Relaxed structures from a DFT study of Na on Zn's site at the perfect screw dislocation in ZnSe (F-43m)

They can include metastable forms and reference structures, such as a clean host or a free molecule. Learned potentials proposed many of the starting structures, and made any amorphous part.

The defect in the dipole's cell (NaSe288Zn287, charge -1), relaxed in r2SCAN:
576
Lattice="21.2817 -19.6264 2.0022 20.5827 19.6264 -2.0039 0 0 16.0278" pbc="T T T"
Se 13.782 9.362 -0.858
Zn 30.054 10.237 -0.933
Zn 27.729 7.007 -0.682
Se 27.724 9.458 -0.715
Zn 16.104 10.169 -0.685
Se 16.097 12.615 -0.713
Se 20.76 9.388 -0.57
Zn 23.07 10.229 -0.579
Zn 18.402 13.453 -0.57
Zn 25.375 13.517 -0.616
Se 18.464 6.09 -0.529
Se 25.422 6.172 -0.51
Zn 20.771 6.934 -0.48
Se 23.063 12.685 -0.547
Se 18.387 15.901 -0.447
Zn 20.68 16.747 -0.38
Zn 18.494 3.638 -0.333
Zn 25.448 3.723 -0.319
Se 23.153 2.87 -0.249
Se 20.604 19.196 -0.118
Se 20.962 -0.433 0.071
Zn 16.353 0.35 0.061
Zn 23.245 0.429 0.083
Se 14.088 -0.506 0.162
Se 27.787 -0.393 0.185
Zn 21.033 -2.881 0.325
Se 5.661 2.921 0.31
Se 25.688 -3.653 0.412
Zn 14.106 -2.927 0.542
Zn 28.021 -2.857 0.517
Zn 35.881 3.614 0.517
Zn 7.929 3.803 0.581
Se 7.964 6.23 0.707
Se 30.4 -6.918 0.767
Se 32.7 -3.605 0.805
Se 33.584 2.907 0.826
Zn 11.8 -6.166 0.92
Zn 32.72 -6.056 0.945
Se 11.799 -3.727 0.942
Se 10.293 9.407 0.93
Zn 10.31 6.952 1.043
Zn 31.244 6.951 0.956
Se 31.223 9.412 1.038
Zn 12.616 10.219 1.106
Se 9.464 -6.931 1.174
Zn 35.042 -2.836 1.344
Se 12.68 2.732 1.311
Se 14.967 6.061 1.322
Se 28.903 6.221 1.312
Se 17.273 9.349 1.336
Zn 26.559 10.263 1.31
Zn 14.929 13.434 1.28
Zn 7.1 -2.854 1.433
Zn 17.281 6.894 1.448
Se 24.244 9.431 1.42
Zn 19.583 10.189 1.425
Se 19.578 12.642 1.434
Se 26.555 12.72 1.366
Se 4.774 -3.648 1.54
Zn 14.983 3.593 1.519
Zn 28.894 3.786 1.507
Se 21.947 6.134 1.537
Zn 24.254 6.977 1.493
Zn 21.884 13.483 1.466
Se 21.863 15.938 1.604
Se 19.685 2.831 1.705
Se 26.614 2.913 1.712
Zn 21.982 3.684 1.733
Se 35.13 -0.47 1.796
Se 6.891 -0.376 1.818
Zn 37.341 0.343 1.937
Zn 2.293 0.433 1.903
Se 17.525 -0.468 2.088
Se 24.415 -0.393 2.12
Zn 12.791 0.293 2.069
Zn 19.806 0.39 2.051
Zn 26.687 0.492 2.167
Zn 8.995 0.637 2.246
Se 20.012 -16.8 2.282
Zn 22.296 -15.941 2.265
Se 22.212 -3.684 2.347
Zn 4.481 3.744 2.326
Se 22.285 -13.489 2.448
Zn 17.568 -2.914 2.365
Zn 24.518 -2.844 2.389
Se 37.143 2.789 2.426
Zn 17.633 -12.72 2.527
Zn 24.583 -12.637 2.502
Zn 19.934 -9.43 2.537
Se 19.929 -6.977 2.51
Zn 22.234 -6.136 2.491
Se 15.275 -3.756 2.538
Se 17.629 -10.264 2.616
Se 24.589 -10.186 2.556
Se 26.904 -6.894 2.594
Zn 15.282 -6.2 2.642
Se 29.241 -3.618 2.56
Se 31.719 -0.387 2.579
Se 9.142 3.011 2.609
Se 15.332 -13.535 2.665
Zn 26.9 -9.344 2.672
Zn 29.233 -6.076 2.734
Zn 12.973 -9.447 2.83
Zn 31.592 -2.791 2.832
Se 12.966 -6.995 2.895
Zn 32.471 3.745 2.85
Se 32.399 6.185 2.949
Se 33.881 -6.957 2.989
Zn 10.649 -2.848 2.974
Se 11.476 6.096 3.094
Se 13.781 9.36 3.143
Zn 30.055 10.238 3.08
Zn 8.299 -6.093 3.216
Se 10.78 -0.447 3.226
Zn 11.525 3.637 3.216
Zn 13.803 6.905 3.288
Zn 27.735 7.004 3.343
Se 27.726 9.456 3.298
Zn 16.103 10.16 3.323
Se 16.101 12.606 3.295
Se 36.21 -3.763 3.353
Se 8.305 -3.627 3.379
Se 20.759 9.389 3.435
Zn 23.069 10.229 3.426
Zn 18.406 13.443 3.439
Zn 25.375 13.517 3.391
Se 30.111 3.016 3.487
Se 18.462 6.091 3.475
Se 25.424 6.176 3.501
Zn 20.768 6.936 3.525
Se 23.063 12.685 3.458
Zn 3.582 -2.85 3.575
Zn 38.495 -2.916 3.573
Se 16.193 2.786 3.579
Se 18.394 15.889 3.567
Zn 20.686 16.741 3.63
Zn 33.807 0.313 3.73
Zn 18.491 3.639 3.671
Zn 25.452 3.729 3.707
Se 23.158 2.872 3.761
Se 38.509 -0.479 3.905
Se 3.462 -0.397 3.877
Zn 40.761 0.394 3.939
Zn 5.716 0.499 3.871
Zn 30.064 0.62 3.865
Se 20.625 19.188 3.918
Se 20.978 -0.426 4.081
Zn 16.349 0.351 4.066
Zn 23.267 0.431 4.102
Se 23.485 -16.752 4.245
Se 14.086 -0.506 4.168
Se 27.9 -0.363 4.192
Zn 18.834 -15.979 4.327
Zn 21.04 -2.875 4.332
Se 5.66 2.921 4.317
Se 18.742 -3.722 4.378
Se 25.716 -3.636 4.416
Se 18.816 -13.524 4.508
Se 25.762 -13.439 4.507
Zn 21.114 -12.681 4.465
Se 21.111 -10.227 4.536
Se 23.416 -6.93 4.505
Zn 18.759 -6.173 4.513
Zn 14.105 -2.927 4.55
Zn 28.05 -2.835 4.52
Zn 35.899 3.575 4.474
Zn 16.459 -9.458 4.636
Zn 23.416 -9.383 4.553
Se 16.454 -7.006 4.636
Zn 25.728 -6.09 4.576
Zn 7.929 3.801 4.588
Zn 14.16 -12.716 4.701
Zn 28.064 -12.597 4.692
Se 28.072 -10.154 4.696
Se 33.609 2.723 4.711
Se 7.962 6.228 4.714
Se 14.143 -10.259 4.809
Se 30.397 -6.925 4.775
Zn 30.405 -9.377 4.899
Zn 11.8 -6.165 4.929
Se 11.798 -3.725 4.95
Se 32.731 -3.695 4.88
Se 10.292 9.4 4.936
Zn 32.73 -6.132 4.975
Zn 31.223 6.971 4.993
Zn 10.309 6.947 5.051
Se 31.217 9.423 5.061
Zn 12.621 10.192 5.122
Se 9.463 -6.93 5.183
Zn 35.044 -2.915 5.334
Se 12.678 2.73 5.317
Se 14.965 6.058 5.328
Se 28.901 6.192 5.333
Se 17.274 9.341 5.343
Zn 26.556 10.264 5.318
Zn 14.93 13.426 5.282
Zn 7.1 -2.854 5.44
Se 24.241 9.433 5.427
Zn 19.583 10.184 5.432
Se 19.581 12.636 5.443
Se 26.554 12.721 5.373
Se 4.774 -3.648 5.546
Zn 14.981 3.591 5.525
Zn 28.921 3.741 5.537
Se 21.942 6.136 5.542
Zn 17.28 6.888 5.455
Zn 24.249 6.979 5.5
Zn 21.886 13.479 5.474
Se 21.866 15.932 5.614
Se 35.031 -0.499 5.712
Se 19.679 2.832 5.709
Se 26.624 2.907 5.725
Zn 21.976 3.686 5.736
Se 6.889 -0.376 5.826
Zn 37.289 0.349 5.897
Zn 2.308 0.433 5.923
Zn 19.799 0.391 6.05
Se 17.52 -0.468 6.092
Se 24.466 -0.384 6.126
Zn 12.789 0.292 6.075
Zn 26.767 0.484 6.181
Se 20.034 -16.792 6.293
Zn 22.315 -15.932 6.276
Zn 8.993 0.635 6.253
Zn 4.485 3.744 6.336
Se 22.221 -3.681 6.351
Zn 17.566 -2.914 6.37
Zn 24.527 -2.836 6.39
Se 37.125 2.777 6.421
Se 22.292 -13.483 6.457
Zn 17.623 -12.737 6.532
Zn 24.589 -12.633 6.511
Zn 19.931 -9.435 6.544
Se 19.931 -6.98 6.517
Zn 22.237 -6.134 6.496
Se 15.273 -3.757 6.545
Se 17.625 -10.277 6.623
Se 24.591 -10.183 6.564
Se 26.905 -6.894 6.601
Se 29.236 -3.622 6.572
Se 31.626 -0.384 6.577
Se 9.14 3.009 6.616
Se 15.318 -13.574 6.663
Zn 26.901 -9.344 6.68
Zn 15.281 -6.201 6.651
Zn 29.232 -6.076 6.741
Zn 12.971 -9.447 6.842
Zn 31.585 -2.787 6.836
Zn 32.422 3.614 6.832
Se 12.964 -6.996 6.904
Se 32.403 6.083 6.922
Se 33.891 -6.988 7.016
Zn 10.648 -2.848 6.982
Se 11.476 6.091 7.102
Zn 30.047 10.242 7.097
Zn 8.297 -6.093 7.224
Se 10.779 -0.447 7.234
Zn 11.523 3.633 7.224
Se 13.783 9.348 7.158
Zn 13.804 6.894 7.299
Zn 27.726 6.998 7.344
Se 27.72 9.452 7.305
Zn 16.106 10.151 7.328
Se 16.104 12.597 7.295
Se 36.207 -3.761 7.357
Se 8.304 -3.628 7.387
Se 20.757 9.387 7.444
Zn 23.066 10.228 7.435
Zn 18.406 13.441 7.445
Zn 25.373 13.517 7.398
Se 30.109 2.881 7.513
Se 18.459 6.09 7.484
Se 25.415 6.173 7.506
Zn 20.765 6.934 7.533
Se 23.062 12.683 7.468
Zn 3.584 -2.853 7.583
Zn 38.499 -2.922 7.578
Se 16.19 2.785 7.586
Se 18.392 15.889 7.571
Zn 20.683 16.739 7.636
Zn 33.712 0.299 7.701
Zn 18.488 3.638 7.679
Zn 25.444 3.724 7.708
Se 23.149 2.87 7.76
Se 38.445 -0.482 7.885
Se 3.468 -0.401 7.895
Zn 40.715 0.383 7.94
Zn 5.719 0.498 7.882
Se 20.598 19.185 7.916
Se 20.968 -0.432 8.075
Zn 16.347 0.35 8.071
Zn 23.255 0.427 8.077
Se 14.084 -0.508 8.175
Se 27.94 -0.366 8.226
Se 23.489 -16.753 8.259
Zn 18.828 -15.993 8.328
Zn 21.034 -2.88 8.331
Zn 30.247 0.461 8.292
Se 5.659 2.919 8.328
Se 18.736 -3.73 8.382
Se 25.703 -3.645 8.421
Se 18.807 -13.537 8.514
Se 25.762 -13.441 8.516
Zn 21.106 -12.69 8.471
Se 21.104 -10.235 8.543
Se 23.409 -6.937 8.512
Zn 18.753 -6.181 8.518
Zn 28.026 -2.824 8.521
Zn 35.892 3.563 8.48
Zn 16.448 -9.474 8.641
Zn 23.41 -9.39 8.56
Se 16.448 -7.021 8.642
Zn 25.721 -6.098 8.581
Zn 14.104 -2.928 8.557
Zn 7.928 3.798 8.597
Zn 14.146 -12.753 8.7
Zn 28.064 -12.601 8.7
Se 28.07 -10.159 8.704
Se 33.607 2.699 8.711
Se 7.961 6.225 8.722
Se 14.134 -10.29 8.813
Se 30.39 -6.934 8.783
Zn 30.403 -9.385 8.906
Zn 11.798 -6.167 8.938
Se 32.721 -3.709 8.878
Se 10.289 9.393 8.943
Zn 32.722 -6.149 8.987
Se 11.797 -3.728 8.958
Zn 31.228 6.92 8.965
Zn 10.308 6.941 9.058
Se 31.218 9.385 9.055
Zn 12.617 10.185 9.132
Se 9.46 -6.928 9.195
Zn 35.029 -2.94 9.346
Se 12.679 2.73 9.326
Se 14.965 6.057 9.341
Se 28.897 6.176 9.325
Zn 26.55 10.266 9.32
Zn 14.931 13.402 9.284
Zn 7.1 -2.855 9.448
Se 17.271 9.346 9.356
Se 24.238 9.431 9.434
Zn 19.581 10.185 9.442
Se 26.552 12.722 9.38
Zn 14.982 3.59 9.535
Zn 28.918 3.725 9.499
Se 21.939 6.132 9.55
Zn 17.279 6.891 9.465
Zn 24.244 6.976 9.506
Se 19.578 12.637 9.452
Zn 21.883 13.479 9.481
Se 4.774 -3.649 9.555
Se 21.863 15.933 9.621
Se 34.979 -0.516 9.655
Se 19.677 2.828 9.715
Se 26.609 2.898 9.718
Zn 21.973 3.681 9.74
Se 6.893 -0.377 9.835
Zn 37.248 0.332 9.908
Zn 2.288 0.428 9.927
Se 17.517 -0.473 10.097
Se 24.406 -0.401 10.114
Zn 12.791 0.292 10.084
Zn 19.797 0.386 10.05
Zn 26.689 0.462 10.132
Se 20.016 -16.803 10.301
Zn 22.302 -15.943 10.283
Zn 8.997 0.636 10.263
Zn 4.475 3.737 10.343
Se 22.2 -3.694 10.355
Zn 17.564 -2.919 10.376
Zn 24.503 -2.849 10.387
Se 37.105 2.763 10.431
Se 22.282 -13.493 10.464
Zn 17.615 -12.749 10.54
Zn 24.58 -12.642 10.518
Se 19.92 -6.99 10.523
Zn 22.225 -6.146 10.502
Se 31.532 -0.36 10.472
Se 17.616 -10.289 10.629
Se 24.583 -10.192 10.57
Zn 19.921 -9.445 10.551
Se 26.893 -6.906 10.608
Se 15.271 -3.764 10.551
Se 29.202 -3.638 10.574
Se 9.142 3.01 10.625
Se 15.31 -13.588 10.669
Zn 26.894 -9.354 10.687
Zn 15.277 -6.21 10.656
Zn 12.965 -9.464 10.844
Zn 29.221 -6.093 10.75
Zn 31.532 -2.8 10.794
Se 12.961 -7.011 10.909
Zn 32.394 3.607 10.854
Se 32.395 6.073 10.921
Se 33.885 -6.996 11.025
Zn 10.648 -2.848 10.989
Se 11.476 6.094 11.111
Zn 30.05 10.232 11.087
Zn 8.295 -6.09 11.233
Se 10.782 -0.448 11.243
Zn 11.525 3.635 11.233
Se 13.782 9.356 11.171
Se 36.212 -3.793 11.342
Zn 13.804 6.901 11.309
Zn 27.721 7.004 11.327
Se 27.72 9.455 11.303
Zn 16.103 10.164 11.342
Se 16.095 12.611 11.316
Se 8.304 -3.626 11.395
Zn 23.066 10.228 11.442
Zn 25.373 13.517 11.406
Se 30.071 2.874 11.502
Se 18.461 6.089 11.492
Se 25.415 6.168 11.508
Zn 20.767 6.933 11.541
Se 20.758 9.387 11.452
Se 23.062 12.684 11.475
Zn 18.402 13.446 11.453
Zn 3.581 -2.853 11.59
Zn 38.491 -2.919 11.582
Se 16.193 2.783 11.595
Se 18.384 15.893 11.578
Zn 20.677 16.74 11.642
Zn 33.719 0.286 11.685
Zn 18.491 3.636 11.687
Zn 25.442 3.717 11.704
Se 23.146 2.867 11.767
Se 38.415 -0.485 11.89
Se 3.463 -0.401 11.895
Zn 40.686 0.375 11.943
Zn 5.716 0.498 11.887
Se 20.6 19.187 11.909
Se 20.954 -0.438 12.083
Zn 16.351 0.348 12.079
Zn 23.235 0.424 12.08
Se 14.087 -0.509 12.182
Se 27.813 -0.394 12.181
Zn 30.092 0.435 12.188
Se 23.477 -16.758 12.267
Zn 18.811 -16.006 12.339
Zn 21.029 -2.886 12.341
Se 5.659 2.919 12.333
Se 18.732 -3.735 12.39
Se 25.667 -3.666 12.423
Se 18.796 -13.548 12.522
Se 25.756 -13.447 12.522
Zn 21.095 -12.7 12.478
Se 21.095 -10.246 12.55
Se 23.394 -6.95 12.518
Zn 18.748 -6.186 12.526
Zn 27.981 -2.842 12.517
Zn 35.879 3.557 12.501
Zn 16.444 -9.481 12.649
Zn 23.4 -9.402 12.567
Se 16.444 -7.026 12.649
Zn 25.705 -6.116 12.586
Zn 14.104 -2.93 12.563
Zn 7.928 3.801 12.603
Zn 14.141 -12.763 12.708
Zn 28.059 -12.606 12.707
Se 28.065 -10.165 12.711
Se 33.592 2.688 12.722
Se 7.962 6.228 12.729
Se 14.13 -10.299 12.819
Se 30.382 -6.943 12.788
Se 32.697 -3.693 12.845
Zn 30.4 -9.393 12.912
Zn 11.798 -6.17 12.941
Zn 32.706 -6.131 12.979
Se 11.798 -3.73 12.963
Zn 31.231 6.941 12.961
Se 10.291 9.404 12.952
Zn 10.309 6.95 13.066
Se 31.22 9.401 13.055
Zn 12.615 10.214 13.138
Se 9.462 -6.936 13.195
Zn 35.04 -2.939 13.308
Se 12.681 2.731 13.333
Se 14.967 6.059 13.347
Se 28.892 6.215 13.318
Zn 26.555 10.264 13.326
Zn 14.924 13.454 13.302
Se 17.274 9.346 13.361
Se 24.242 9.43 13.44
Zn 19.583 10.188 13.448
Se 26.554 12.721 13.386
Zn 7.099 -2.853 13.456
Zn 14.984 3.591 13.543
Zn 28.896 3.78 13.461
Zn 17.281 6.892 13.472
Zn 24.251 6.976 13.511
Se 19.577 12.641 13.458
Zn 21.883 13.482 13.488
Se 4.774 -3.648 13.562
Se 34.913 -0.579 13.621
Se 21.945 6.132 13.557
Se 21.862 15.936 13.626
Se 19.68 2.828 13.725
Se 26.61 2.897 13.723
Zn 21.977 3.681 13.75
Se 6.893 -0.375 13.84
Zn 37.142 0.307 13.909
Zn 2.289 0.429 13.928
Se 17.52 -0.472 14.107
Se 24.377 -0.408 14.126
Zn 12.793 0.292 14.09
Zn 19.799 0.387 14.065
Zn 26.645 0.456 14.126
Se 31.283 -0.413 14.215
Se 19.998 -16.81 14.313
Zn 22.285 -15.95 14.292
Zn 8.998 0.637 14.267
Zn 4.478 3.741 14.348
Se 22.198 -3.697 14.366
Zn 17.565 -2.918 14.384
Zn 24.503 -2.857 14.403
Se 22.276 -13.5 14.47
Zn 24.574 -12.649 14.525
Se 19.918 -6.992 14.531
Zn 22.223 -6.149 14.511
Se 37.071 2.755 14.459
Zn 17.61 -12.752 14.55
Se 17.614 -10.291 14.637
Se 24.575 -10.2 14.577
Zn 19.919 -9.447 14.559
Se 26.875 -6.922 14.615
Se 15.272 -3.761 14.558
Se 29.145 -3.682 14.568
Se 9.143 3.011 14.63
Se 15.304 -13.591 14.68
Zn 26.886 -9.367 14.695
Zn 15.278 -6.206 14.662
Zn 31.443 -2.814 14.733
Zn 12.969 -9.456 14.848
Zn 29.203 -6.128 14.759
Se 12.963 -7.004 14.914
Zn 32.478 3.658 14.882
Se 32.4 6.122 14.921
Se 33.882 -6.963 15.025
Zn 10.649 -2.849 14.994
Se 11.477 6.097 15.117
Zn 8.297 -6.094 15.236
Se 10.782 -0.448 15.247
Zn 11.526 3.637 15.238
Zn 13.804 6.906 15.312
Se 36.187 -3.738 15.375
Se 8.305 -3.628 15.4
Se 30.078 3.038 15.485
Zn 3.581 -2.852 15.596
Zn 38.481 -2.907 15.59
Se 16.195 2.785 15.602
Zn 29.836 0.666 15.672
Se 38.425 -0.468 15.867
Se 3.464 -0.399 15.897
Na 33.384 0.298 15.872
Zn 40.696 0.384 15.933
Zn 5.717 0.499 15.892
Se 23.481 -16.756 16.269
Zn 18.778 -16.017 16.351
Se 18.736 -3.728 16.398
Se 18.795 -13.552 16.529
Se 25.761 -13.442 16.528
Zn 21.093 -12.701 16.484
Se 23.401 -6.944 16.527
Zn 18.753 -6.179 16.533
Se 21.099 -10.244 16.557
Zn 23.403 -9.397 16.575
Zn 25.712 -6.106 16.598
Zn 14.152 -12.738 16.721
Zn 28.063 -12.597 16.714
Se 28.074 -10.154 16.718
Zn 16.451 -9.468 16.656
Se 16.449 -7.015 16.656
Se 14.136 -10.277 16.825
Zn 30.409 -9.371 16.922
